Calculated properties

| crystal | case | functional | remark | result |
|---|---|---|---|---|
| the aqueous cleavage of the Si-N bond of SiF3-NHSiH3 (a cluster model of silicon nitride) by H3PO4 | 2 further explicit waters, etchant at 1 mol/L, associative path | ωB97M-V/C-PCM//B3LYP-D4 | this method missed its lab check; rough, as its top isn't a saddle; ωB97M-V's Si-N barriers are far below those from measured etch rates | maximum Gibbs energy rise from the reactants or any on- or off-path minimum to a later transition state at 25 °C 51.5 kJ/mol; log10 of the pseudo-first-order Eyring rate constant per bond in s⁻¹ at 25 °C and 1 mol/L etchant 3.8 |
| m-HfO2 | (Si_{Hf} + W_{Hf}) complex, charge -1, spin 1/2, about C1 symmetry, nucleus: O with 1 Si at 1.67 Å and 2 Hf at 2.11 to 2.19 Å, 4.89 Å from the atom with the most spin | HSE06 | may be spin-contaminated | net p-electron spin within the atom's projector augmented-wave sphere -0.036 electrons |